Calculated properties

[PET-OMat-S (machine-learned potential)] Nb2RuNi [P4/mmm]: formation energy per atom = -0.1 eV atom⁻¹
[HSE06] Nb3Ru [Fm-3m]: formation energy per atom = -0.3 eV atom⁻¹
[LDA] Ba2GaNbO6 [Fm-3m]: formation energy per atom = -3.1 eV atom⁻¹
[PBEsol] Mg2PdAl [P63/mmc]: formation energy per atom = -0.5 eV atom⁻¹
[LDA] ordered Sc0.75In0.25N [Pmmm]: formation energy per atom = -1.7 eV atom⁻¹
[r2SCAN] Zr2Zn [I4/mmm]: formation energy per atom = -0.2 eV atom⁻¹
[PBEsol] Mg3Ti2 [R-3m]: formation energy per atom = 0.1 eV atom⁻¹
[PET-OMat-S (machine-learned potential)] Pb7SSe5Te [R3m]: formation energy per atom = -0.5 eV atom⁻¹